r2SCAN + spin-orbit coupling gives holes in Zn2TeS (Cm) a Seebeck coefficient at 300 K (doping 1e+18 per cm³) of 470 μV/K, a Seebeck coefficient at 300 K (doping 1e+19 per cm³) of 281 μV/K, a Seebeck coefficient at 300 K (doping 1e+20 per cm³) of 135 μV/K and a Seebeck coefficient at 300 K (doping 1e+21 per cm³) of 24 μV/K.